Relaxed structures from a DFT study of the aqueous cleavage of the Ga-N bond of Ga(OH)F(H2O)-NHGa(OH)2(H2O) (a cluster model of GaN) by OH⁻; 3 further explicit waters, hydrolysis

They can include metastable forms and fragments. Learned potentials proposed many of the starting structures.

The reactants' complex (1 F, 2 Ga, 15 H, 1 N and 9 O atoms, charge -1, singlet), relaxed in B3LYP-D4 in a continuum of water:
28
pbc="F F F"
O 1.815 -2.762 -1.255
Ga 0.647 -1.41 -0.768
O 0.006 -0.46 -2.242
O -0.69 -2.168 0.285
N 1.536 -0.072 0.372
Ga 0.652 1.542 1.052
O -2.558 -0.268 0.912
O -0.002 2.644 -0.266
F 1.983 2.506 1.876
O -0.565 0.995 2.346
O -0.047 -1.669 2.947
O -2.076 1.137 -1.438
O 1.465 1.877 -2.518
H 2.412 -2.475 -1.962
H -0.171 -1.037 -3
H -0.956 -3.045 -0.027
H -1.99 -1.035 0.656
H 1.905 -0.577 1.186
H -1.957 0.25 1.498
H -0.803 2.235 -0.667
H 2.363 0.247 -0.146
H -0.826 1.714 2.941
H -0.212 -0.702 2.886
H -0.262 -1.978 2.038
H -1.373 0.549 -1.809
H -2.352 0.667 -0.615
H 1.017 1.001 -2.548
H 1.036 2.292 -1.734

The products' complex (1 F, 2 Ga, 15 H, 1 N and 9 O atoms, charge -1, singlet), relaxed in B3LYP-D4 in a continuum of water:
28
pbc="F F F"
O -0.677 1.075 -2.917
Ga 0.556 -0.051 -2.09
O 1.937 -0.624 -3.186
O -0.301 -1.536 -1.404
N 1.306 1.122 -0.676
Ga 0.836 -1.246 2.237
O 1.006 -2.046 3.891
O -0.697 -0.197 2.215
F 0.619 -2.578 0.96
O 2.263 -0.231 1.632
O -2.626 1.595 -1.057
O -0.835 2.28 0.99
O -2.429 -0.892 0.157
H -1.044 0.683 -3.723
H 2.397 0.121 -3.601
H -1.899 -0.659 0.955
H 0.161 -1.939 -0.641
H 0.568 1.676 -0.204
H 1.852 -2.51 3.975
H 1.778 0.588 0.084
H -1.131 -0.187 3.081
H 3.06 -0.771 1.521
H -2.691 0.709 -0.626
H 1.986 1.78 -1.067
H -1.516 2.138 0.293
H -0.792 1.418 1.469
H -1.725 -1.164 -0.489
H -1.963 1.448 -1.778
